crystal & space group & case & theory & remark & result \\
\hline
sphalerite (ZnS) & - & vanadium substitutional on Zn, ground-state configuration in each charge state & HSE06 & not checked against measurements & P$_{min}$ (q = 0), lowest principal value of the elastic dipole tensor P$_{ij}$ (P > 0 for expansion) 1.4 eV; second-largest principal component of the elastic dipole tensor for charge state 0 (positive if the defect expands the lattice) 1.4 eV; P$_{1}$ in the 0 charge state (elastic dipole principal values ordered P$_{1}$ ≥ P$_{2}$ ≥ P$_{3}$, positive for dilatation of the crystal) 4.1 eV \\
monoclinic HfO$_{2}$ & P2$_{1}$/c, monoclinic & Nb substitutional on Hf next to the F interstitial, ground-state configuration in each charge state & r²SCAN & the supercell may bias an open shell's anisotropy; not checked against measurements & min eig(P$_{ij}$), elastic dipole tensor, q = -1, E$_{F}$ − E$_{VBM}$ = 0 (positive for expansion) -0.4 eV; elastic dipole tensor, middle principal component, q = -1, E$_{F}$ at VBM, positive if the defect expands the lattice 2.1 eV; maximum eigenvalue of the elastic dipole tensor P$_{ij}$ for q = -1 and E$_{F}$ = E$_{VBM}$ (positive = expansive) 5.5 eV \\
wurtzite AlN & - & Si substitutional on Al next to a Zr substitutional on Al, ground-state configuration in each charge state & r²SCAN & the pair may not be bound; not checked against measurements & min eig(P$_{ij}$), elastic dipole tensor, q = +2, E$_{F}$ − E$_{VBM}$ = 0 (positive for expansion) 1.8 eV; elastic dipole tensor, middle principal component, q = +2, E$_{F}$ at VBM, positive if the defect expands the lattice 4.4 eV; maximum eigenvalue of the elastic dipole tensor P$_{ij}$ for q = +2 and E$_{F}$ = E$_{VBM}$ (positive = expansive) 15.3 eV \\
α-quartz SiO$_{2}$ & - & B substitutional on Si next to the Li interstitial, ground-state configuration in each charge state & DD-r2SCAN & not checked against measurements & P$_{min}$ (q = 0), lowest principal value of the elastic dipole tensor P$_{ij}$ (P > 0 for expansion) -4.8 eV; second-largest principal component of the elastic dipole tensor for charge state 0 (positive if the defect expands the lattice) -2.2 eV; P$_{1}$ in the 0 charge state (elastic dipole principal values ordered P$_{1}$ ≥ P$_{2}$ ≥ P$_{3}$, positive for dilatation of the crystal) -0.2 eV \\
wurtzite ZnO & - & Ir substitutional on Zn, ground-state configuration in each charge state & HSE06 & not checked against measurements & min eig(P$_{ij}$), elastic dipole tensor, q = +1, E$_{F}$ − E$_{VBM}$ = 0 (positive for expansion) 4.2 eV; elastic dipole tensor, middle principal component, q = +1, E$_{F}$ at VBM, positive if the defect expands the lattice 8.8 eV; maximum eigenvalue of the elastic dipole tensor P$_{ij}$ for q = +1 and E$_{F}$ = E$_{VBM}$ (positive = expansive) 12.4 eV \\
bixbyite In$_{2}$O$_{3}$ & Ia$\bar{3}$, cubic & Ga substitutional on In next to a vacant In site, ground-state configuration in each charge state & r²SCAN & the supercell may bias an open shell's anisotropy; not checked against measurements & P$_{min}$ (q = 0), lowest principal value of the elastic dipole tensor P$_{ij}$ (P > 0 for expansion) -10.8 eV; second-largest principal component of the elastic dipole tensor for charge state 0 (positive if the defect expands the lattice) -6.8 eV; P$_{1}$ in the 0 charge state (elastic dipole principal values ordered P$_{1}$ ≥ P$_{2}$ ≥ P$_{3}$, positive for dilatation of the crystal) -3.5 eV \\
4H-SiC & - & Al substitutional on Si next to a vanadium substitutional on Si, ground-state configuration in each charge state & r²SCAN & not checked against measurements & P$_{min}$ (q = 0), lowest principal value of the elastic dipole tensor P$_{ij}$ (P > 0 for expansion) 4.6 eV; second-largest principal component of the elastic dipole tensor for charge state 0 (positive if the defect expands the lattice) 9.1 eV; P$_{1}$ in the 0 charge state (elastic dipole principal values ordered P$_{1}$ ≥ P$_{2}$ ≥ P$_{3}$, positive for dilatation of the crystal) 9.8 eV \\
β-Ga$_{2}$O$_{3}$ & C2/m, monoclinic & Li substitutional on Ga next to a Si substitutional on Ga, ground-state configuration in each charge state & DD-r2SCAN & the supercell may bias an open shell's anisotropy; not checked against measurements & min eig(P$_{ij}$), elastic dipole tensor, q = +1, E$_{F}$ − E$_{VBM}$ = 0 (positive for expansion) -5.7 eV; elastic dipole tensor, middle principal component, q = +1, E$_{F}$ at VBM, positive if the defect expands the lattice -2.9 eV; maximum eigenvalue of the elastic dipole tensor P$_{ij}$ for q = +1 and E$_{F}$ = E$_{VBM}$ (positive = expansive) -0.5 eV \\
alpha-quartz GeO$_{2}$ & P3$_{1}$21, trigonal & Ar interstitial, in the lowest-lying minimum on its diffusion path & r²SCAN & not checked against measurements & P$_{min}$ (q = 0), lowest principal value of the elastic dipole tensor P$_{ij}$ (P > 0 for expansion) 5.0 eV; second-largest principal component of the elastic dipole tensor for charge state 0 (positive if the defect expands the lattice) 6.6 eV; P$_{1}$ in the 0 charge state (elastic dipole principal values ordered P$_{1}$ ≥ P$_{2}$ ≥ P$_{3}$, positive for dilatation of the crystal) 15.6 eV \\
hafnon (HfSiO$_{4}$) & - & Ti substitutional on Hf next to the H interstitial, ground-state configuration in each charge state & DD-r2SCAN & the pair may not be bound; the supercell may bias an open shell's anisotropy; not checked against measurements & min eig(P$_{ij}$), elastic dipole tensor, q = -2, E$_{F}$ − E$_{VBM}$ = 0 (positive for expansion) -3.1 eV; elastic dipole tensor, middle principal component, q = -2, E$_{F}$ at VBM, positive if the defect expands the lattice 4.1 eV; maximum eigenvalue of the elastic dipole tensor P$_{ij}$ for q = -2 and E$_{F}$ = E$_{VBM}$ (positive = expansive) 14.2 eV \\
α-Al2O3 & R-3c & Ga on Al's site next to N on O's site, in its lowest form at each charge & HSE06 & the supercell may bias an open shell's anisotropy; not checked against measurements & P$_{min}$ (q = 0), lowest principal value of the elastic dipole tensor P$_{ij}$ (P > 0 for expansion) 4.5 eV; second-largest principal component of the elastic dipole tensor for charge state 0 (positive if the defect expands the lattice) 9.9 eV; P$_{1}$ in the 0 charge state (elastic dipole principal values ordered P$_{1}$ ≥ P$_{2}$ ≥ P$_{3}$, positive for dilatation of the crystal) 10.8 eV \\
C & Fd$\bar{3}$m, cubic & substitutional Mg atom next to the H interstitial, ground-state configuration in each charge state & HSE06 & - & P$_{min}$ (q = 0), lowest principal value of the elastic dipole tensor P$_{ij}$ (P > 0 for expansion) 26.7 eV; second-largest principal component of the elastic dipole tensor for charge state 0 (positive if the defect expands the lattice) 40.3 eV; P$_{1}$ in the 0 charge state (elastic dipole principal values ordered P$_{1}$ ≥ P$_{2}$ ≥ P$_{3}$, positive for dilatation of the crystal) 44.5 eV \\